Computed values

r²SCAN+D3(BJ) predicts that monoclinic AgAuS₂ (C2/m) (+0.75% biaxial strain parallel to (010)) has a longest distance from Au to its first shell of neighbours of 2.373 Å and a strain normal to the (010) plane of -0.357 %.
DFT-r2SCAN predicts that AuIn (Pnma) has a longest distance from Au to its first shell of neighbours of 2.967 Å.
DFT-r2SCAN predicts that orthorhombic YAu₂Zn₅ (Immm) (-1.5% biaxial strain parallel to (001)) has a longest distance from Au to its first shell of neighbours of 2.676 Å and a strain normal to the (001) plane of 1.533 %.
DFT-r2SCAN gives orthorhombic Y₄CdAuZn₂ (Pmm2) (+1.5% biaxial strain parallel to (100)) a longest distance from Au to its first shell of neighbours of 3.146 Å and a strain normal to the (100) plane of -1.561 %.
DFT-PBEsol gives monoclinic AuPTe (Cm) (-1.2% [010] uniaxial strain) a longest distance from Au to its first shell of neighbours of 3.128 Å and a mean transverse strain of 0.453 %.
DFT-HSE06 gives triclinic CdAuF₅ (P1̄) (-1.5% biaxial strain parallel to (001)) a longest distance from Au to its first shell of neighbours of 1.923 Å.
DFT-r2SCAN predicts that monoclinic HfTi₃Co₂Au₂ (Cm) (under 15 GPa) has a longest distance from Au to its first shell of neighbours of 2.800 Å and a change in volume of -8.112 %.
DFT-PBEsol predicts that orthorhombic CrAu₅ (Cmmm) (-2.4% [010] uniaxial strain) has a longest distance from Au to its first shell of neighbours of 2.927 Å and a mean transverse strain of 1.132 %.
HSE06+D3 gives AuCl3 (P21/c) (+0.5% biaxial strain in the (001) plane) a longest distance from Au to its first shell of neighbours of 2.346 Å.
DFT-r2SCAN predicts that monoclinic Mg₂Pd₅Ag₃Au₂ (Cm) (under 5 GPa) has a longest distance from Au to its first shell of neighbours of 2.829 Å and a change in volume of -3.368 %.
DFT-r2SCAN gives orthorhombic AuIn₂ (Pnma) (-2% biaxial strain parallel to (001)) a longest distance from Au to its first shell of neighbours of 3.231 Å and a strain normal to the (001) plane of 3.077 %.
DFT-PBEsol gives FeAu2In (Pmmm) a longest distance from Au to its first shell of neighbours of 2.881 Å.
DFT-r2SCAN predicts that AuAg2Sn4 (C2/m) (+1.5% biaxial strain in the (001) plane) has a longest distance from Au to its first shell of neighbours of 3.014 Å and a strain normal to the (001) plane of -1.508 %.
r²SCAN+D3(BJ) predicts that triclinic SnAu₂H₈ (P1̄) (+0.8% [100] uniaxial strain) has a longest distance from Au to its first shell of neighbours of 2.009 Å and a mean transverse strain of -0.147 %.
DFT-r2SCAN predicts that BaSrAu3 (Amm2) (at 4 GPa) has a longest distance from Au to its first shell of neighbours of 3.376 Å and a change in volume of -7.533 %.
DFT-PBEsol predicts that orthorhombic Au₆Mn₅ (Immm) has a longest distance from Au to its first shell of neighbours of 2.876 Å.
DFT-r2SCAN gives B19 TiAu (Pmma) a longest distance from Au to its first shell of neighbours of 2.983 Å.
DFT-r2SCAN predicts that monoclinic Au₆In₅ (C2/m) (-4.5% [100] uniaxial strain) has a longest distance from Au to its first shell of neighbours of 3.696 Å and a mean transverse strain of 2.209 %.
DFT-r2SCAN gives Sr4PdAu3 (Pmm2) a longest distance from Au to its first shell of neighbours of 3.344 Å.
DFT-r2SCAN predicts that monoclinic La₂Pd₂Au₃ (C2/m) (-0.75% biaxial strain parallel to (010)) has a longest distance from Au to its first shell of neighbours of 3.308 Å and a strain normal to the (010) plane of 1.004 %.
DFT-r2SCAN predicts that orthorhombic LaAuZn₂Si (Imm2) (+1.2% [100] uniaxial strain) has a longest distance from Au to its first shell of neighbours of 2.618 Å and a mean transverse strain of -0.352 %.
DFT-HSE06 predicts that orthorhombic RbZnAuTe₂ (Cmme) has a longest distance from Au to its first shell of neighbours of 2.593 Å.
DFT-PBEsol predicts that orthorhombic SmAuGe (Cmc2₁) has a longest distance from Au to its first shell of neighbours of 2.583 Å.
DFT-PBEsol predicts that orthorhombic CsUAuTe₃ (Cmcm) (+2.4% biaxial strain parallel to (010)) has a longest distance from Au to its first shell of neighbours of 2.772 Å and a strain normal to the (010) plane of -2.489 %.